Simulation summary

r²SCAN+rVV10 predicts that the reaction Mo(MeCp)(CO)2(NO) → Mo(MeCp)(CO)(NO)* + CO (Mo(MeCp)(CO)2(NO) = dicarbonyl(methylcyclopentadienyl)(nitrosyl)molybdenum) on amorphous Si3N4 with 4.3 NH2 and 4.3 NH per nm² (1.16 nm² cell) (remark: this method missed its lab check on barriers; its edge-sharing tetrahedra may be unusually reactive; one patch of a glass that a learned potential made; the slab has a lower form) has a reaction barrier from the adsorbed state of 1.27 eV and an energy of the transition state with respect to the separated reactants of 0.40 eV.